Calculated properties

## B_Si at the coincidence-site interface between C54 TiSi$_2$(001) and TiN(111) terminated by N, lowest-energy configuration, one solute atom per 1.38 nm² of interface, 7:19 surface-cell coincidence, in-plane rotation of 4.2°, in-plane strains of -3.1% and -3.6% in TiN, a the shortest and c the longest lattice vector
r2SCAN results
remark: an idealized interface, with no sites tried inside the TiN
distance from the B solute to the nearest Si atom: 1.97 Å
distance from the B solute to the nearest Ti atom: 2.41 Å
Bader charge on the B solute atom: -2.26 e
Voronoi volume V$_V$ of solute B: 11.6 Å³